Calculated properties

| crystal | space group | theory | refractive index at long wavelengths | electronic permittivity | refractive index at 589 nm | birefringence at long wavelengths | birefringence at 589 nm | onset of direct absorption at 1 per μm [eV] |
|---|---|---|---|---|---|---|---|---|
| U$_{2}$PaRb$_{2}$S$_{6}$ | C2/m | r²SCAN+rVV10 shifted to the HSE06 gap | 3.00 | 8.98 | 1.96 | 1.211 | 0.386 | 0.88 |